ordered Ta1.75Nb0.25C (space group #156), Ge_C defect (site 4 of 4), substitution level 1/16 by r2SCAN+SOC (remark: doubtful) → energy of substitution 5.24 eV
Ti-Ag-Cu-Al compound TiAg2Cu3Al4 (space group #8), Cd_Ag defect (13-fold site), substitution level 1/6 by PET-OMat-S (machine-learned potential) → energy of substitution 0.40 eV
ordered InAs0.625Sb0.375 (space group #6), Cd_In defect (site 8 of 8), substitution level 1/16 by r2SCAN+rVV10 (remark: doubtful: it includes the strain energy of another functional's geometry) → energy of substitution 0.75 eV
SnGeSi6 (space group P3m1), As substituting for Ge, 1 in 4 by DFT (r2SCAN) → energy of substitution 0.44 eV
Co-Ag-Al compound CoAgAl2 (space group #119), Mn_Co defect, substitution level 1/9 by DFT-PBEsol → energy of substitution 0.54 eV
tantalum tungsten nitride (TaWN) (space group #157), S_N defect (site 2 of 2), substitution level 1/9 by DFT (r2SCAN) → energy of substitution 3.32 eV
Mg-Sc-Ru compound MgSc3Ru2 (space group #123), Pt_Ru defect, substitution level 1/8 by DFT (r2SCAN) → energy of substitution -1.55 eV
barium phosphide (Ba2P) (space group #64), Sr_Ba defect, substitution level 1/16 by PET-OMAD-S (machine-learned potential) → energy of substitution -0.01 eV
La-Ga-Sn compound La2Ga2Sn (space group #127), Cd_Sn defect, substitution level 1/6 by PET-OMat-S (machine-learned potential) → energy of substitution 0.69 eV
bismuth gallium oxide (BiGaO3) (space group #148), N_O defect, substitution level 1/24 by DFT (r2SCAN) → energy of substitution 4.69 eV
lithium gold oxide (Li5AuO4) (space group #12), S_O defect, substitution level 1/16 by r2SCAN+rVV10 → energy of substitution 2.47 eV
hafnium zirconium tantalum telluride (HfZrTa2Te8) (space group #164), I_Te defect (site 1 of 4), substitution level 1/24 by optB88-vdW (remark: doubtful: it includes the strain energy of another functional's geometry) → energy of substitution -0.46 eV
niobium boride (Nb3B2) (space group #127), Ti_Nb defect (6-fold site), substitution level 1/18 by DFT (r2SCAN) → energy of substitution 0.19 eV
lanthanum iron iridium silicide (LaFeIrSi2) (space group #119), Ca_La defect, substitution level 1/5 by DFT-PBEsol → energy of substitution 0.69 eV
AgCuPS4 (space group #82), Ge_P defect, substitution level 1/5 by PET-MAD-S 1.6 (machine-learned potential) → energy of substitution 0.61 eV
FePdNi6 (space group P-6m2), Pt substituting for Ni (site 1 of 2), 1 in 18 by optB88-vdW (remark: doubtful: it includes the strain energy of another functional's geometry) → energy of substitution -0.19 eV
zincblende ZnS (space group #216), Sc_Zn defect, substitution level 1/27 by BEEF-vdW (remark: doubtful: it includes the strain energy of another functional's geometry) → energy of substitution -0.68 eV
gallium telluride (Ga2Te5) (space group #87), Ge_Te defect (4-fold site), substitution level 1/20 by MACE-MPA-0 (machine-learned potential) → energy of substitution 0.38 eV
Sr2MgPd3Ge4 (space group C222), Ba substituting for Sr, 1 in 6 by PET-MAD-S 1.6 (machine-learned potential) → energy of substitution 0.19 eV
Y-Sc-Pt compound YScPt2 (space group #11), Ta_Y defect, substitution level 1/8 by hybrid DFT (HSE06) → energy of substitution 1.71 eV
LiH2SeI (space group Pmma), Cl substituting for Se, 1 in 8 by DFT (LDA) (remark: doubtful: it includes the strain energy of another functional's geometry) → energy of substitution 0.98 eV
Ca3Ir2Si4 (space group C2/m), Na substituting for Ca (8-fold site), 1 in 9 by SG4 (remark: doubtful: it includes the strain energy of another functional's geometry) → energy of substitution 1.47 eV
strontium calcium lead selenide (Sr2CaPbSe4) (space group #10), Al_Pb defect, substitution level 1/4 by optB88-vdW (remark: doubtful: it includes the strain energy of another functional's geometry) → energy of substitution 0.99 eV
Ca2CoC2N2 (space group #72), Al_Co defect, substitution level 1/4 by mBEEF (remark: doubtful: it includes the strain energy of another functional's geometry) → energy of substitution 1.66 eV